We ran r2SCAN+rVV10 with HSE06 band edges on I-42d AgInS2(103) on I-42d AgGaSe2(103), fit 4 (remark: not checked against measurements) and found that its hole barrier from the film into the substrate is -0.34 eV and its electron barrier from the substrate into the film is -0.27 eV. When Fm-3m Cs2ZrCl6(100) on I4/mmm Sr4P2O(001) is calculated with r2SCAN+rVV10 with HSE06 band edges, the hole barrier from the film into the substrate is -3.52 eV and the electron barrier from the substrate into the film is -0.50 eV. We ran r2SCAN+rVV10 with HSE06 band edges on the Lu2O3(100) [Ia-3]/Gd3NbO7(010) [Cmcm] heterojunction (remark: 4f levels left out) and found that its hole barrier from the film into the substrate is -0.84 eV and its electron barrier from the substrate into the film is 0.62 eV. When R-3m KLaTe2(01-12) on R-3 CaPdF6(11-20) is calculated with r2SCAN+rVV10 with HSE06 band edges, the hole barrier from the film into the substrate is 3.29 eV and the electron barrier from the substrate into the film is 0.81 eV. When the CuInS2(110) [I-42d]/CuGaSe2(110) [I-42d] heterojunction is calculated with r2SCAN+rVV10 with HSE06 band edges, the hole barrier from the film into the substrate is -0.26 eV. We ran r2SCAN+rVV10 with HSE06 band edges on F-43m InSb(111)A on R-3m Ba3P2O8(0001) and found that its hole barrier from the film into the substrate is 3.15 eV and its electron barrier from the substrate into the film is -3.82 eV. When P-4m2 InGaSb2(100) [zincblende (110)] on I-42d AgAlTe2(110), fit 4 is calculated with r2SCAN+rVV10 with HSE06 band edges (remark: this method missed its lab check), the hole barrier from the film into the substrate is 0.97 eV and the electron barrier from the substrate into the film is -0.88 eV. When the ZnTe(110) [F-43m]/LaYO3(001) [Pnma] heterojunction is calculated with r2SCAN+rVV10 with HSE06 band edges, the hole barrier from the film into the substrate is 1.98 eV and the electron barrier from the substrate into the film is -2.34 eV.